r2SCAN+rVV10 predicts that Bi3InSe6 (space group P21/m) has a formation energy per atom of -0.46 eV per atom.

DFT-r2SCAN gives anti-Ruddlesden-Popper Ca4P2O a density of 2.61 g cm⁻³, a signed distance to the hull of all other phases (positive above) of -49 meV/atom and a cohesive energy per atom of 4.47 eV per atom.